We ran r2SCAN+rVV10 on a surface Ir atom (bonded to 9 Ir, and to Ta of the adsorbate; 0.1 Å above the adsorbate-free surface's top heavy atom) beside the adsorbed product of the step TaCl5 → TaCl4* + Cl* on adsorbate-free Ir(111) (coverage 0.98 per nm²) (remark: the product may have lower forms) and found that its shortest bond length Ir-Ir is 2.65 Å, its longest bond length Ir-Ir is 2.84 Å and its bond length Ir-Ta (to the adsorbate) is 2.39 Å.